Calculated properties

ordered W0.5Mo0.5N (Imm2), (100) facet, thickness t = 4.3 Å
functional: PBE
work function: 4.29 eV

VTaC2, film, in (11-20) orientation,, ~9 Å slab cut parallel to {110} of the cubic parent structure, with Hf occupying the outermost V sites
functional: WC
work function: 3.39 eV

ordered W0.5Mo0.5 (Cmmm), (010) facet, thickness t = 4.5 Å
functional: PBE
work function: 4.50 eV

VNi2, film, in (001) orientation,, ~8 Å thick, outermost Ni replaced by Pt
functional: PBE
work function: 5.11 eV

PdNiSi2 (P2_1), (100) facet, thickness t = 9.1 Å
functional: WC
work function: 4.90 eV

NbMoSe4 (Cm), sheet, 1 layer
functional: r2SCAN+rVV10
work function: 5.68 eV

TiGeSb (P4/nmm), (100) facet, thickness t = 7.4 Å
functional: PBEsol
work function: 4.24 eV

TaNb2N3 (R32), (10-10) facet, thickness t = 4.4 Å
functional: HSE06
work function: 4.01 eV

SbNbSe4, isolated sheet, in-plane strain εxx = εyy = +3%
functional: PBEsol
work function: 5.49 eV

CuSn4 (Ccce), (110) surface, 8.3 Å film
functional: PBEsol
work function: 4.11 eV

rock-salt HfN (Fm-3m), (001) surface, 13.5 Å film
functional: PBEsol
work function: 2.36 eV
expt.: HfN (Fm-3m): work function 3.7 eV

NiIrSi2 (Pmn21), (100) surface, 3.4 Å film
functional: r²SCAN
work function: 4.60 eV

GeAsSe, point defect Al(Ge) (site 2 of 2) in a sheet, 1-in-8 replacement
functional: vdW-DF-cx
work function: 5.68 eV

TaNb2C3 (Immm), (010) facet, thickness t = 6.7 Å
functional: PBEsol
work function: 3.56 eV

NiAu (R-3m), (10-10) facet, thickness t = 6.5 Å
functional: PBEsol
work function: 5.06 eV

WTiO4 (Cmmm), (010) facet, thickness t = 6.9 Å
functional: PBEsol
work function: 5.23 eV

FeSi-type osmium monosilicide (P2_13), (001) facet, thickness t = 9.5 Å
functional: r²SCAN
work function: 4.91 eV

TaMoN2 (P-3m1), (10-10) facet, thickness t = 7.5 Å
functional: rev-vdW-DF2
work function: 4.67 eV

BaPtSi3 (I4mm), (100) facet, thickness t = 4.4 Å
functional: r²SCAN
work function: 3.42 eV

Cu3Au-type La3In, (111) facet, thickness t = 8.8 Å
functional: PBE
work function: 3.06 eV

antimony(III) selenide, neutral point defect V(Sb) (3-fold site) in a sheet, supercell size: 30 atoms
functional: LDA
remark: doubtful
work function: 5.53 eV

ZnAuGe2 (Pmn2_1), (100) facet, thickness t = 8.0 Å
functional: revPBE
work function: 4.45 eV

rock-salt HfC (Fm-3m), (001) surface, 4.6 Å film
functional: LDA
work function: 3.34 eV
expt.: HfC (Fm-3m): work function 3.4 eV

monteponite (cadmium(II) oxide), (001) facet, thickness t = 16.3 Å
functional: LDA
remark: doubtful
work function: 5.18 eV

ordered InP0.5Sb0.5 (R-3m), (11-20) facet, thickness t = 6.0 Å
functional: PBE
work function: 4.10 eV

FeB-type TiSi (Pnma), (001) surface, 7.5 Å film
functional: PBE
work function: 4.07 eV

WCTe (Cmc2_1), isolated sheet, layer count 2
functional: PBE+D3(BJ)
work function: 4.29 eV

TeS3 (Im-3m), (111) facet, thickness t = 6.4 Å
functional: PBE
work function: 5.46 eV

TiMoN2 (P-3m1), (10-10) facet, thickness t = 7.4 Å
functional: PBE
work function: 4.22 eV

TiSnSe4 (P2/m), sheet, 4 layers
functional: LDA
work function: 5.81 eV

Ta2NbGe6 (C222), (001) facet, thickness t = 13.6 Å
functional: PBE
work function: 4.38 eV

BiSbSeTe2, point defect P(Te) (site 2 of 4) in a sheet, 1-in-8 replacement
functional: PBE
remark: doubtful
work function: 5.12 eV